Within GGA-PBEsol, diffusion of Si along the coincidence interface between Al(111) and Ti-terminated TiN(111) (near-coincidence 13:12 cell, rotated through 16.1°, TiN layer under -1.7% and -1.7% in-plane strain) (remark: the same calculation in r2SCAN missed its lab check; an idealized interface; may depend on the cell's width) is found to have a migration barrier of the Si interstitial or interstitialcy (along [-101]) of 0.62 eV and a migration barrier of the Si interstitial or interstitialcy (along [1-21]) of 0.62 eV.